First-principles data

[GLLB-SC] YVO4 (I41/amd): theoretical difference between the direct and fundamental band gaps (GLLB-SC) = 0.00 eV
[GLLB-SC] ZnAlAsS (R3m): theoretical difference between the direct and fundamental band gaps (GLLB-SC) = 0.00 eV
[GLLB-SC] Sr4Cu2O7 (P2_1/c): theoretical difference between the direct and fundamental band gaps (GLLB-SC) = 0.13 eV